Computed values

PtNiGe2 (space group Pmc21, No. 26), -2% uniaxial strain along [001] by GGA-PBEsol => electronic DOS in a window of about ±0.2 eV centered on the Fermi energy 0.301 states/eV per atom, strain energy per atom 2.829 meV atom⁻¹, uniaxial stress (+ tensile, − compressive) -3.013 GPa
TiW7 (space group Cmmm, No. 65) by GGA-PBEsol => electronic DOS in a window of about ±0.2 eV centered on the Fermi energy 0.564 states/eV per atom
Li4Au2InSn (space group R3m, No. 160) by GGA-PBE => electronic DOS in a window of about ±0.2 eV centered on the Fermi energy 0.281 states/eV per atom
B27 titanium monosilicide by RPBE => electronic DOS in a window of about ±0.2 eV centered on the Fermi energy 0.961 states/eV per atom
δ-niobium nitride by DFT-LDA => electronic DOS in a window of about ±0.2 eV centered on the Fermi energy 0.477 states/eV per atom, average v_F 8.585 10⁵ m/s
CuO (space group P42/mmc), +1% uniaxial strain along [100] by GGA-PBEsol => electronic DOS in a window of about ±0.2 eV centered on the Fermi energy 0.542 states/eV per atom, average v_F 3.045 10⁵ m/s, strain energy per atom 0.390 meV atom⁻¹, uniaxial stress (+ tensile, − compressive) 1.303 GPa
VNbO4 (space group Cmmm, No. 65), at 10 GPa by r2SCAN meta-GGA => electronic DOS in a window of about ±0.2 eV centered on the Fermi energy 0.389 states/eV per atom, electron spin polarization in an energy window around E_F 92.05 %, largest on-site spin moment 1.721 μ_B
Sn2N (space group I41/amd, No. 141) by GGA-PBEsol => electronic DOS in a window of about ±0.2 eV centered on the Fermi energy 0.417 states/eV per atom
TaWSSe3 (space group P3m1, No. 156), -3.6% biaxial strain in the (11-20) plane by r2SCAN+rVV10 => electronic DOS in a window of about ±0.2 eV centered on the Fermi energy 0.392 states/eV per atom
PtNi2 (space group P21/m, No. 11), spins ferromagnetic by r2SCAN meta-GGA => electronic DOS in a window of about ±0.2 eV centered on the Fermi energy 0.853 states/eV per atom, electron spin polarization in an energy window around E_F -64.26 %, largest on-site spin moment 0.933 μ_B
TaNb (space group P21/m) by GGA-PBEsol => electronic DOS in a window of about ±0.2 eV centered on the Fermi energy 1.340 states/eV per atom, average v_F 4.290 10⁵ m/s
LiPt6Cd (space group P4/mmm, No. 123) by r2SCAN meta-GGA => electronic DOS in a window of about ±0.2 eV centered on the Fermi energy 0.703 states/eV per atom
TaVCSi (space group R3m, No. 160), at 10 GPa by GGA-PBEsol => electronic DOS in a window of about ±0.2 eV centered on the Fermi energy 0.887 states/eV per atom, average v_F 3.488 10⁵ m/s
Ni3GeO4 (space group Cm) by r2SCAN+rVV10 => electronic DOS in a window of about ±0.2 eV centered on the Fermi energy 0.295 states/eV per atom, electron spin polarization in an energy window around E_F -12.60 %, largest on-site spin moment 1.636 μ_B
SiGa (space group Pm-3m, No. 221) by GGA-PBE (remark: doubtful) => electronic DOS in a window of about ±0.2 eV centered on the Fermi energy 0.440 states/eV per atom
PtPd (space group I41/amd, No. 141), +3.6% shear strain between [001] and [110] by revPBE => electronic DOS in a window of about ±0.2 eV centered on the Fermi energy 2.003 states/eV per atom, average v_F 2.553 10⁵ m/s, strain energy per atom 4.535 meV atom⁻¹, shear stress τ 2.690 GPa